| Compound | System | Method | Remark | Result |
|---|---|---|---|---|
| Mo(110) (clean surface) | reaction C4H7O* + H2 → C4H8O + H* at a full inhibitor layer of butanoic acid (bound by nPrCOOH → C4H7O* + O* + ½ H2; 3.9 per nm²), 1.54 nm² supercell | RPBE//r2SCAN+rVV10 | r2SCAN+rVV10 missed its lab check on layers' densities and losses | adsorbed-product state energy with respect to the isolated reactants -0.12 eV; reaction energy between isolated reactants and isolated products -0.16 eV; reaction energy including product desorption, relative to the separated reactants, with the surface annealed -0.35 eV; by-product desorption energy -0.04 eV |
| amorphous Al<sub>2</sub>O<sub>3</sub> surface bearing 7.2 OH groups per nm² | reaction [C8H17O3P]H* + MoO2Cl2 → [C8H17O3P]MoO2Cl* + HCl at a full inhibitor layer of octylphosphonic acid (bound by OctPO3H2 → OctPO3H2*; 4.5 per nm²), less one molecule per cell,, 1.11 nm² supercell | r2SCAN+rVV10 | not checked against measurements; a chelated product may be lower; one patch of a glass that a learned potential made; the reference layer relaxed to a lower form; the slab has a lower form | reaction energy between isolated reactants and isolated products 0.16 eV |
| W(110) (clean surface) | reaction C7H18NSi* + H2O → SiMe3(NEt2) + OH* at a full inhibitor layer of (diethylamino)trimethylsilane (bound by SiMe3(NEt2) → SiC7H18N* + ½ H2; 2.0 per nm²), 1.48 nm² supercell | r2SCAN+rVV10 | - | ZPE(TS) − ZPE(separated reactants) 0.07 eV |
| pristine TiN(100) | tris(cyclopentadienyl)lanthanum adsorbed on a full inhibitor layer of aniline (bound by aniline → C6H6N* + ½ H2; 4.5 per nm²), 1.78 nm² supercell | transition-state theory on rev-vdW-DF2//r2SCAN+rVV10 | not checked against measurements; its electronic state is in doubt; with estimated vibrations | Arrhenius E<sub>a</sub> for molecular desorption at 250 °C 0.58 eV; decadic logarithm of the molecular desorption rate constant in s⁻¹ at 150 °C 10.6; decadic logarithm of the molecular desorption rate constant in s⁻¹ at 250 °C 11.9; decadic logarithm of the molecular desorption rate constant in s⁻¹ at 350 °C 12.8 |